Computed values

* H2S on the fluorinated (111) surface of bixbyite In2O3 carrying 3.4 bridging F atoms per nm², associative (non-dissociative) adsorption at 0.56 nm⁻²: r2SCAN+rVV10 (remark: at best metastable, as a reacted form is lower in r2SCAN+rVV10) shortest S-In bond length between adsorbate and surface 2.73 Å, minimum H-bond length, adsorbate S-H···F (H···acceptor distance) 1.68 Å, largest change in S–H bond distance upon adsorption 0.039 Å